Calculated properties

DFT-HSE06 predicts that S_Si–Va_Si in diamond cubic silicon (charge +1, spin 1/2, about Cs symmetry, nucleus: Si with 4 Si at 2.34 to 2.38 Å, 5.91 Å from the atom with the most spin, mean of 2 alike) (remark: the isotropic part lacks core polarization) has an A_iso(²⁹Si) of -19.3 MHz and an A_dip(²⁹Si) (A∥ = A_iso + 2A_dip) of -3.38 MHz.
r2SCAN on HSE06 geometries predicts that the Y_Si defect in α-quartz silica (space group P3221, no. 154) (charge +1, spin 1, about C1 symmetry, nucleus: Si with 4 O at 1.59 to 1.67 Å, 3.94 Å from the atom with the most spin) (remark: a lower, rearranged state exists; the isotropic part lacks core polarization) has an A_iso(²⁹Si) of 18.5 MHz and an A_dip(²⁹Si) (A∥ = A_iso + 2A_dip) of -0.50 MHz.
DD-PBE0 on HSE06 geometries gives a vacancy of Si in β-Si3N4 (space group P63/m) (charge -1, spin 1/2, about C1 symmetry, nucleus: Si with 4 N at 1.73 to 1.74 Å, 3.92 Å from the atom with the most spin) (remark: the isotropic part lacks core polarization) an A_iso(²⁹Si) of 2.60 MHz and an A_dip(²⁹Si) (A∥ = A_iso + 2A_dip) of -0.51 MHz.
r2SCAN on HSE06 geometries predicts that P on Ge's site next to a vacancy of Si in zinc-blende SiGe (space group F-43m) (an ordered alloy, charge -2, spin 1/2, about Cs symmetry, nucleus: Si with 4 Ge at 2.41 to 2.47 Å, 2.47 Å from the atom with the most spin, mean of 2 alike) (remark: the isotropic part lacks core polarization) has an A_iso(²⁹Si) of -61.7 MHz and an A_dip(²⁹Si) (A∥ = A_iso + 2A_dip) of -7.21 MHz.
r2SCAN on HSE06 geometries gives the Va_O defect in hafnon (hafnium silicate) (charge -3, spin 1/2, about Cs symmetry, nucleus: Si with 3 O at 1.77 to 1.78 Å and 1 Hf at 2.53 Å, 2.53 Å from the atom with the most spin) (remark: the state is in doubt; the isotropic part lacks core polarization) an A_iso(²⁹Si) of 35.0 MHz and an A_dip(²⁹Si) (A∥ = A_iso + 2A_dip) of -17.6 MHz.
DFT-HSE06 gives B_Si–Va_C in 4H-silicon carbide (4H polytype, charge 0, spin 1/2, on the hexagonal site of C and the quasi-cubic site of Si, about Cs symmetry, nucleus: Si with 3 C at 1.88 to 1.93 Å, 3.11 Å from the atom with the most spin, mean of 2 alike) (remark: the isotropic part lacks core polarization) an A_iso(²⁹Si) of -54.2 MHz and an A_dip(²⁹Si) (A∥ = A_iso + 2A_dip) of -9.15 MHz.
r2SCAN on HSE06 geometries predicts that the Zn_Si defect in sinoite (disilicon dinitride oxide) (charge -1, spin 1/2, about C1 symmetry, nucleus: Si with 1 O at 1.62 Å and 3 N at 1.71 to 1.73 Å, 1.73 Å from the atom with the most spin, the higher in isotropic coupling's size of 2 such) (remark: the isotropic part lacks core polarization) has an A_iso(²⁹Si) of 30.2 MHz and an A_dip(²⁹Si) (A∥ = A_iso + 2A_dip) of -0.36 MHz.
DD-PBE0 on HSE06 geometries gives the Si_Al defect in wurtzite aluminum nitride (charge 0, spin 1/2, about Cs symmetry, nucleus: Si with 4 N at 1.80 to 1.89 Å, part of the defect and with the most spin) (remark: this charge is never the stable one; the isotropic part lacks core polarization) an A_iso(²⁹Si) of -109 MHz and an A_dip(²⁹Si) (A∥ = A_iso + 2A_dip) of -20.9 MHz.